According to r2SCAN+rVV10, the Ni interstitial in Ge$_{4}$S$_{3}$Se [P$\bar{1}$] (atomically ordered alloy) (remark: this charge state isn't settled) has a shortest Ni–Ge separation, defect charge +2 of 2.32 angstrom.